| compound | functional | remark | activation energy Ea (reference: reactants adsorbed separately) [eV] |
|---|---|---|---|
| surface reaction CH2C(O)CHCO* + O* ⟶ CHC(O)CHCO* + OH* on the Ru(10-11) slab | rev-vdW-DF2 | this method missed its lab check | 1.71 |